Task: estimate the r²SCAN result for KNa$_2$Cl$_3$ (P$\bar{3}$m1).
Answer: m*$_{DOS}$ (electrons) 0.43 mₑ, conduction-band effective DOS at 300 K 7e+18 per cm³, energy difference between the first and second conduction bands 1.49 eV, hole effective mass 4.4 mₑ, valence band DOS mass 5.1 mₑ and effective density of states for holes at T = 300 K 2.9e+20 per cm³

Task: estimate the r2SCAN+rVV10 result for MnAuTe2 (R-3m).
Answer: maximum local spin magnetic moment μ$_{spin}$ within a sphere 4.06 μ_B